DFT results

## 1T-GeTe2 in P-3m1
BEEF-vdW results
lowest zone-center optical phonon frequency (negative if imaginary): 91.45 cm^-1

## N$_3$Ta$_2$Ti$_2$ in I4/mmm, tetragonal
HSE results
remark: without LO-TO splitting
maximum zone-center phonon frequency (no LO-TO splitting): 634 cm^-1

## TaCu3 in P4/mmm
EAM (force field) results
remark: doubtful
V/N: 12.5 Å3/atom

## Al$_4$Cu$_2$Ru in I4/mmm, tetragonal
GGA-PBEsol results
V/N: 14.4 Å3/atom